crystal & space group & case & method & result \\
\hline
intermetallic AuCu5Sn3Bi3 & P3m1, no. 156 & neutral gold self-interstitial, 36 atoms per supercell & HSE06 & electronic DOS in a window of about ±0.4 eV centered on the Fermi energy 0.328 states/eV per atom \\
LaRhIn2 & Cmcm & Ru substituting for Rh, 1 in 8 & HSEsol & electronic DOS in a window of about ±0.4 eV centered on the Fermi energy 0.341 states/eV per atom \\
NbW2Mo3Co7 & R3m & - & PBEsol & electronic DOS in a window of about ±0.4 eV centered on the Fermi energy 1.166 states/eV per atom; spin polarisation of the electronic states near the Fermi level -4.89 %; highest spin moment of any atom 0.903 Bohr magnetons \\
ordered W0.875Mo0.125N & P2, no. 3 & - & SOGGA & electronic DOS in a window of about ±0.4 eV centered on the Fermi energy 0.509 states/eV per atom \\
intermetallic Ca2Ir4ZnGa3 & P-4m2, no. 115 & neutral missing gallium atom (4-fold site), 30 atoms per supercell & r2SCAN & electronic DOS in a window of about ±0.4 eV centered on the Fermi energy 0.523 states/eV per atom \\
Cu3PSe4 & P-43m & - & PBEsol+D3 & electronic DOS in a window of about ±0.4 eV centered on the Fermi energy 0.397 states/eV per atom \\
intermetallic ZrAuCu4 & F-43m, no. 216 & neutral missing gold atom, 24 atoms per supercell & HSEsol & electronic DOS in a window of about ±0.4 eV centered on the Fermi energy 0.373 states/eV per atom \\
hafnium germanide (Hf2Ge) & I4/mcm, no. 140 & - & MS0 & electronic DOS in a window of about ±0.4 eV centered on the Fermi energy 0.409 states/eV per atom \\